Computed values

compound	case	theory	remark	segregation energy from an interstitial site in bulk RhAl (negative if bound) (most stable site) [eV]
F interstitial solute at the Sigma 5 (310) symmetric tilt grain boundary with tilt axis [001] in CsCl-type RhAl	one segregated atom for every 0.84 nm² of boundary	RPBE	not checked against measurements	-2.94